First-principles data

We ran GGA-PBEsol on orthorhombic Pt4NiRu [No. 38] and found that its ΔEf is 0.1 eV atom⁻¹.

We ran GGA-PBEsol on tetragonal GaAlNb2Zr2 [No. 99] (superlattice period 1 + 1) and found that its ΔEf is -0.4 eV atom⁻¹.

When rhombohedral CdZnC2N4 [No. 166] (superlattice period 1 + 1) is calculated with r²SCAN, the cell volume per atom is 12 Å3/atom.

When monoclinic InAlK2Sb2 [No. 10] (superlattice period 2 + 2) is calculated with HSE, the calculated E_gap is 0.7 eV.

We ran MS1 on cubic Co2Al [No. 227] (remark: doubtful: the run may have ended in a false, metastable or unconverged electronic or spin state) and found that its net magnetic moment μ is 0.6 μ_B/atom.

When a sheet of HfSSe (two layers, turned 180°, Se over S) is calculated with PBE0@PBE, the calculated E_gap is 2.2 eV.

When AgCuAuInBi2 [Pmm2] (1 + 1 superlattice) is calculated with r²SCAN, the reflectivity at 589 nm is 71.00 %, the real refractive index (589 nm) is 1.985, the extinction coefficient at 589 nm is 4.298, the real refractive index (193 nm) is 0.854 and the extinction coefficient at 193 nm is 1.842.

When orthorhombic Rh2MnYLa [No. 47] (superlattice period 1 + 1) is calculated with BEEF-vdW, the net magnetic moment μ is 0.8 μ_B/atom.

When Sr2Al2Sn3 [C2/m] is calculated with r²SCAN, the mean interatomic distance between aluminum and its 9 nearest neighbouring atoms is 3.185 angstrom.

We ran MACE-MPA-0 (machine-learned potential) on orthorhombic PbSnSb2O4ICl [No. 38] (superlattice period 1 + 1) and found that its G_Hill is 14.09 GPa, its E_VRH is 36.94 GPa, its highest zone-center phonon frequency of the computed cell is 533.7 cm⁻¹, its VRH Poisson's ratio is 0.310, its longitudinal wave velocity of the polycrystalline aggregate is 2.877 km/s and its shear sound speed (polycrystalline) is 1.508 km/s.

We ran r²SCAN on orthorhombic MnLi2Br4 [No. 65] and found that its net magnetic moment μ is 0.7 μ_B/atom.

We ran GGA-PBEsol on monoclinic Mo2NbZrSiGe [No. 6] (superlattice period 1 + 1) and found that its cell volume per atom is 16 Å3/atom.